Simulation summary

We ran GGA-PBEsol on the band of the bend of GeH bonded to three Si (2 modes per cell) at the reacting site after the step H* + H* → H2(g) (with one atom from each of two neighbouring top atoms that aren't dimerised (SiH-H and GeH-H); each site atom also has an outer H) on hydrogen-terminated Si(001) 2×1 surface (slab model with a cell area of 2.4 nm²) (remark: the product may have lower forms) and found that its harmonic band position averaged over modes with intensities as weights is 542 cm-1.